DFT results

## La4Se5Y(110) (I4/mmm, #139), 8.9 Å slab
r²SCAN results
average nearest-neighbor distance ⟨dNN⟩: 2.911 Å
film thickness (nucleus to nucleus): 6.445 Å
shortest nearest-neighbor distance: 2.709 Å

## CdGaNi4Ti2 (P4/mmm, #123), zinc substituting for gallium (ZnGa), 1 in every 4 substituted
r²SCAN results
density of states N(E) averaged over approximately EF ± 0.4 eV: 0.897 states/eV per atom